Computed values

Th diffusion along the coincidence interface of Ir(111) with Si-terminated 3C-SiC(111), matched at 4:3 surface cells, rotated by 30°, SiC strained by 1.9% and 1.9% by r2SCAN meta-GGA (remark: this method missed its lab check; an idealized interface) -> energy of substitutional Th relative to the lowest-energy Th configuration there 0.00 eV, energy of the Th–vacancy pair on the Ir lattice sites above the Th ground-state configuration there 0.33 eV